DFT results

amorphous InGaZnO4 of low density (5.53 g/cm³), O atom (neighbours Ga at 1.88 Å (which has 4 O), In at 2.12 Å (5 O), In at 2.18 Å (5 O); 2.89 Å from the defect) at an O vacancy (charge +2; the missing O was bonded to 3 In; nearest metals In at 2.3 Å, In at 2.4 Å, In at 3.0 Å, Ga at 3.5 Å and In at 3.6 Å), 1 eV broadening, energy scale calibrated to ZnO's measured peak; LAK with a full core hole on r2SCAN geometries (remark: such values missed their lab check; a learned potential made the glass; includes a lasting rearrangement of the glass); onset of the O K-edge absorption (where the cross-section reaches 0.25 Mb) 531.09 eV; centroid of the O K-edge absorption (over 528 to 548 eV) 538.12 eV; peak energy of the O K-edge absorption (1st of 2 peaks) 532.7 eV; peak energy of the O K-edge absorption (2nd of 2 peaks) 538.3 eV
isolated neutral Sr–Ba atom pair, lowest electronic state found, positive when Ba carries the partial positive charge; scalar-relativistic r2SCAN; dipole moment (2.4 Å apart) 1.72 D; dipole moment (2.6 Å apart) 3.13 D; dipole moment (2.8 Å apart) 3.91 D; dipole moment (3 Å apart) 4.39 D; dipole moment (3.25 Å apart) 4.82 D; dipole moment (3.5 Å apart) 5.13 D
pristine W(110), N atom (in C2H6N; bonded to 2 C, and to 2 W of the surface) of reacted Ta(NMe2)5 (split into C8H24N4Ta (on W) and C2H6N (on W)), θ = 0.88 nm⁻²; r2SCAN ΔSCF on r2SCAN+rVV10 geometries (remark: not checked against measurements; other products may be lower); core-level N 1s binding-energy shift (relative to N bonded to 2 C and Ta in gaseous Ta(NMe2)5, the mean over its unlike such atoms, after adding the adsorbate-free surface's work function) 1.00 eV; initial-state part of the N 1s shift (relative to N bonded to 2 C and Ta in gaseous Ta(NMe2)5, the mean over its unlike such atoms, after adding the adsorbate-free surface's work function) 3.21 eV; final-state (screening) part of the N 1s shift (relative to N bonded to 2 C and Ta in gaseous Ta(NMe2)5, the mean over its unlike such atoms, after adding the adsorbate-free surface's work function) -2.21 eV
ε-ZrH2 (I4/mmm), r2SCAN structure; r2SCAN + spin-orbit coupling; product ρλ of resistivity and mean free path (constant mean free path, along a) 20.4 ×10⁻¹⁶ Ω m²; product ρλ of resistivity and mean free path (constant mean free path, along c) 18.7 ×10⁻¹⁶ Ω m²; product ρλ of resistivity and mean free path (constant mean free path, from the conductivity's mean over directions) 19.8 ×10⁻¹⁶ Ω m²
an isolated pair of neutral Mg and Xe atoms, lowest electronic state found, relative to the separate atoms; scalar-relativistic Hartree-Fock (remark: not checked against measurements); interaction energy (1.8 Å apart) 10.32 eV; interaction energy (2 Å apart) 5.883 eV; interaction energy (2.2 Å apart) 3.528 eV; interaction energy (2.4 Å apart) 2.235 eV; interaction energy (2.6 Å apart) 1.481 eV; interaction energy (2.8 Å apart) 1.009 eV
Si3N4 (P63/m), β-Si3N4-type structure, in compression along [10-10], other stresses relaxed; PBEsol; true compressive stress (at 0.8% compressive strain) 2.46 GPa; true compressive stress (at 2% compressive strain) 6.05 GPa; true compressive stress (at 4% compressive strain) 11.7 GPa; true compressive stress (at 6% compressive strain) 16.9 GPa; true compressive stress (at 8% compressive strain) 21.4 GPa; true compressive stress (at 10% compressive strain) 24.6 GPa
NTa (Fm-3m, cubic), brittle cleavage parallel to the (100) crystallographic plane, separated between two adjacent mixed Ta–N layers, originally 2.20 Å apart; r2SCAN (remark: in r2SCAN the structure is unstable, or nearly so, even before it's strained; r2SCAN probably overstates the clean faces' magnetism); rigid separation energy (at a rigid opening of 1.4 Å) 2.638 J/m²; rigid separation energy (at a rigid opening of 1.9 Å) 2.884 J/m²; rigid separation energy (at a rigid opening of 2.6 Å) 3.222 J/m²; rigid separation energy (at a rigid opening of 3.6 Å) 3.555 J/m²; rigid separation energy (rigidly separated, far apart) 3.743 J/m²
AlH2(Me-amd)* decomposition to AlH2* and Me-amd* on Ru(0001), Me-amd: N,N'-dimethylacetamidinate; harmonic transition-state theory on rev-vdW-DF2 (remark: this method missed its lab check on barriers); log10 of the forward rate constant in s⁻¹ (200 °C) 5.2; log10 of the forward rate constant in s⁻¹ (300 °C) 6.1; log10 of the forward rate constant in s⁻¹ (400 °C) 6.7; log10 of the backward rate constant in s⁻¹ (300 °C, per site at unit coverages) 10.3; log10 of the reaction probability per collision from the gas (300 °C) 0.0